Calculated properties

| Crystal | System | Functional | Remark | EB(O 1s) − ⟨EB(O 1s, defect-free film)⟩ [eV] |
|---|---|---|---|---|
| a-InGaZnO4 at a low density of 4.75 g/cm³ | O atom (of a hydroxyl; neighbours Zn at 1.95 Å (which has 3 O), In at 2.13 Å (4 O); H at 0.974 Å; 0.97 Å from the defect) at an O vacancy holding two H (charge +2; as one H on metal and a hydroxyl; the missing O was bonded to 2 In and 1 Ga; nearest metals Ga at 1.7 Å, In at 2.0 Å, In at 2.3 Å, In at 3.6 Å and Zn at 4.6 Å) | r2SCAN ΔSCF | a learned potential made the glass; without the cell's charged background, about 0.2 eV higher per unit of positive charge | 1.71 |